formula & symmetry & system & method & m$_e$* [mₑ] \\
\hline
gallium aluminum oxide (GaAlO$_3$) & Cm & under biaxial strain of +2% in the (001) plane & PBE+D3(BJ) & 0.31 \\